First-principles data

Hf<sub>2</sub>Al<sub>6</sub>Si in C2/m, no. 12
functional: r²SCAN
remark: metallic, and in good metals electrons carry most of the heat
B/G ratio: 1.67
longitudinal sound velocity: 5.66 km s⁻¹
v<sub>t</sub>: 3.26 km s⁻¹
average elastic wave velocity v<sub>m</sub>: 3.62 km s⁻¹
T<sub>Debye</sub>: 421 K
minimum lattice thermal conductivity: 1.0 W m-1 K-1

WCr<sub>2</sub>Ni<sub>9</sub> in P4/mmm, no. 123
functional: r²SCAN
remark: metallic, and in good metals electrons carry most of the heat
B/G ratio: 2.08
longitudinal sound velocity: 5.89 km s⁻¹
v<sub>t</sub>: 3.19 km s⁻¹
average elastic wave velocity v<sub>m</sub>: 3.56 km s⁻¹
T<sub>Debye</sub>: 472 K
minimum lattice thermal conductivity: 1.4 W m-1 K-1

Mn3AlC2 in P63/mmc
functional: r²SCAN
remark: metallic, and in good metals electrons carry most of the heat
B/G ratio: 1.52
longitudinal sound velocity: 7.67 km s⁻¹
v<sub>t</sub>: 4.55 km s⁻¹
average elastic wave velocity v<sub>m</sub>: 5.04 km s⁻¹
T<sub>Debye</sub>: 685 K
minimum lattice thermal conductivity: 1.9 W m-1 K-1

SrCu<sub>6</sub>Al in Immm, no. 71
functional: r²SCAN
remark: metallic, and in good metals electrons carry most of the heat
B/G ratio: 2.54
longitudinal sound velocity: 4.12 km s⁻¹
v<sub>t</sub>: 2.09 km s⁻¹
average elastic wave velocity v<sub>m</sub>: 2.34 km s⁻¹
T<sub>Debye</sub>: 275 K
minimum lattice thermal conductivity: 0.72 W m-1 K-1

Ca<sub>2</sub>MgAg<sub>5</sub> in I4/mmm, no. 139
functional: r²SCAN
remark: metallic, and in good metals electrons carry most of the heat
B/G ratio: 2.56
longitudinal sound velocity: 3.69 km s⁻¹
v<sub>t</sub>: 1.87 km s⁻¹
average elastic wave velocity v<sub>m</sub>: 2.09 km s⁻¹
T<sub>Debye</sub>: 225 K
minimum lattice thermal conductivity: 0.54 W m-1 K-1

CaLaPt2Zn4 in Amm2
functional: r²SCAN
remark: metallic, and in good metals electrons carry most of the heat
B/G ratio: 2.97
longitudinal sound velocity: 3.28 km s⁻¹
v<sub>t</sub>: 1.58 km s⁻¹
average elastic wave velocity v<sub>m</sub>: 1.78 km s⁻¹
T<sub>Debye</sub>: 197 K
minimum lattice thermal conductivity: 0.49 W m-1 K-1

Ti<sub>5</sub>Co<sub>6</sub>Ni in Immm, no. 71
functional: r²SCAN
remark: metallic, and in good metals electrons carry most of the heat
B/G ratio: 1.88
longitudinal sound velocity: 6.26 km s⁻¹
v<sub>t</sub>: 3.49 km s⁻¹
average elastic wave velocity v<sub>m</sub>: 3.89 km s⁻¹
T<sub>Debye</sub>: 495 K
minimum lattice thermal conductivity: 1.3 W m-1 K-1

LaTaO4 in P21/c
functional: r²SCAN
B/G ratio: 2.15
longitudinal sound velocity: 5.40 km s⁻¹
v<sub>t</sub>: 2.90 km s⁻¹
average elastic wave velocity v<sub>m</sub>: 3.23 km s⁻¹
T<sub>Debye</sub>: 399 K
minimum lattice thermal conductivity: 1.1 W m-1 K-1